Simulation summary

- GeSi2O6 (space group C2), -1.5% uniaxial strain along [001]: PBE lattice constant a 8.849 Å, lattice constant b 5.016 Å, lattice constant c 5.492 Å, density 3.063 g/cm³, mean distance to the nearest neighbour 1.644 Å, shortest distance from Ge to its first shell of neighbours 1.751 Å
- TiSn4S9Se (space group P3m1): r²SCAN hole mass (harmonic mean over directions) 0.214 m_e
- trigonal ordered Ge$_{0.5625}$Si$_{0.4375}$ (space group P3m1), +1.5% biaxial strain in the (10-10) plane: PBE energy relative to the unstrained cell 4.775 meV/atom, mean in-plane stress, positive in tension 2.377 GPa
- wurtzite aluminum arsenide: PBE theoretical band gap 1.71 eV [measured: AlAs (F-43m): band gap 2.16 eV (298 K)]